Calculated properties

Task: estimate the rev-vdW-DF2 result for NbSi3C2Ge2 (P3m1).
Answer: atomic volume 15 Å³/atom

Q: What does PBEsol give for PbSi7 (#6)?
A: The atomic volume is 22 Å³/atom.

Q: What does EAM (force field) give for W7Ta (#12)?
A: The atomic volume is 16 Å³/atom.

Q: What does LDA give for SbBiSe2Te (#160)?
A: The atomic volume is 28 Å³/atom.